DFT results

Formula & Symmetry & Functional & Result \\
\hline
BaO₃Pd & P6₃mc & HSE06 & lattice parameter a 5.736 Å; lattice parameter c 5.309 Å; theoretical density 6.406 g cm⁻³; nearest-neighbor distance averaged over all atoms 2.138 Å; shortest interatomic distance 1.986 Å \\
K₂Se₄TlV & I4̄2m & HSE06 & theoretical bandgap energy 2.19 eV \\